Simulation summary

compound & symmetry & case & theory & remark & result \\
\hline
amorphous La2O3 on amorphous SiO2 & - & mean line of the regular O atoms inside the amorphous SiO2 in a stack & PBEsol ΔSCF on HSE06 geometries & one small model of the interface; includes this model's interface dipole & core-level O 1s binding energy (from the valence band maximum of amorphous La2O3, calibrated to one measured line) 531.59 eV \\
the gas-phase dissociative electron attachment e⁻ + SnCl(NH2)3 → SnCl(NH2)2⁻ + NH2 & - & - & B2GP-PLYP-D3(BJ)//ωB97X-D3(BJ) & not checked against measurements & thermochemical threshold energy at 0 K 0.27 eV \\
anatase-phase TiO$_2$ & - & (101) film at 0% biaxial strain, space group I41/amd, the ideal anatase cell's axes & LDA & the same calculation in PBEsol on the r2SCAN+rVV10 structure missed its lab check & optical permittivity along a 6.90; optical permittivity along b 6.90; optical permittivity along c 6.29 \\
slab model of the monoclinic HfO$_2$ ($\bar{1}$11) surface (P21/c, free-standing, 5 cation layers) & - & with 4 × (O replaced by 2 F) on each face per 44 Å² cell & r2SCAN+rVV10 & not checked against measurements & mean cation Bader charge in cation layer 1 (counted from the surface, mean of both faces) 2.73 e; mean cation Bader charge in cation layer 2 (counted from the surface, mean of both faces) 2.66 e; mean cation Bader charge in cation layer 3 (counted from the surface, mean of both faces) 2.66 e \\
gas-phase dissociative ionization e⁻ + Cu(nacnac)(NH3) → Cu(nacnac) + NH3⁺ + 2 e⁻ & - & nacnac: N,N'-dimethyl-2,4-pentanediiminato & PBE0-D3(BJ)//ωB97X-D3(BJ) & not checked against measurements & thermochemical threshold energy at 0 K 10.75 eV \\
rutile-structured TiO$_2$ & - & (101) film strained 50% of the way to the lattice of MoO2, space group P1 & PBEsol & not checked against measurements & lowest zone-center optical phonon (24-atom cell, no LO-TO splitting) 20 cm-1; highest zone-center optical phonon (24-atom cell, no LO-TO splitting) 774 cm-1 \\
diamond cubic Si & Fd-3m & Au on Si's site, charge +1 & PBEsol (partly with r2SCAN force constants) + T-matrix & not checked against measurements; rough, as its electronic state depends on the k-points; the force constants are rough; sensitive to a small gap between the defect's levels & resonant phonon-scattering frequency 1.1 THz \\
amorphous InGaZnO4 of low density (4.75 g/cm³) & - & O atom (bonded to 2 Ga and 1 Zn; 3.76 Å from the defect) at interstitial H (charge -1; as H on metal; nearest metals In at 1.7 Å, Zn at 3.2 Å, Ga at 3.4 Å, Ga at 3.7 Å and Zn at 3.8 Å) & r²SCAN & not checked against measurements; a learned potential made the glass; usually not the lowest form at this charge; without the cell's charged background, about 0.2 eV higher per unit of positive charge; with the core hole its sign may differ & initial-state O 1s binding-energy shift (relative to its element's mean in the defect-free film) 0.11 eV; initial-state O 1s binding-energy shift (relative to the same atom without the defect) 0.02 eV \\
pristine iridium (111) substrate & - & N atom (in C6H18HfN3; bonded to 2 C and Hf) of the adsorbed product of the step Hf(NMe2)4 → Hf(NMe2)3* + NMe2*, coverage 0.98 per nm² & RPBE ΔSCF on r2SCAN+rVV10 geometries & not checked against measurements; the product may have lower forms; the hole is probably overscreened in this small cell & core-level N 1s binding-energy shift (relative to N bonded to 2 C and Hf in gaseous Hf(NMe2)4, after adding the adsorbate-free surface's work function) 0.45 eV \\
gas-phase silylation ScCp3 + SiH4 → Sc(SiH3)Cp2 + CpH & - & - & transition-state theory with Eckart tunneling on r2SCAN-D4//ωB97X-D3(BJ) & not checked against measurements & log10 of the rate constant in cm³ molecule⁻¹ s⁻¹ (100 °C, high-pressure limit) -24.4; log10 of the rate constant in cm³ molecule⁻¹ s⁻¹ (200 °C, high-pressure limit) -22.0; log10 of the rate constant in cm³ molecule⁻¹ s⁻¹ (300 °C, high-pressure limit) -20.4; log10 of the rate constant in cm³ molecule⁻¹ s⁻¹ (400 °C, high-pressure limit) -19.3 \\
Mo/N-terminated β-Mo$_2$N(001) with adsorbed MoCl$_4$ & - & - & rev-vdW-DF2 & - & zero-point energy change on adsorption 0.04 eV; net Bader charge on the adsorbate -1.27 e; work function change on adsorption (one adsorbate per 1.08 nm²) 0.57 eV; highest harmonic wavenumber of the adsorbate 263 cm-1 \\
amorphous oxide with a metal composition of In:Ga:Zn = 10:1:1 & - & H atom (neighbours Zn at 1.75 Å (which has 4 O), In at 2.23 Å (5 O); nearest O at 2.20 and 2.45 Å) with the most spin in its sphere at interstitial H (charge 0; as H on metal; nearest metals Zn at 1.7 Å, In at 2.2 Å, In at 2.8 Å, In at 3.0 Å and Ga at 3.2 Å) & LAK on r2SCAN geometries & a learned potential made the glass; the structure isn't a minimum in HSE06; this form is never the stable one in HSE06 & net s spin on the atom (in its PAW sphere) 0.204 electrons \\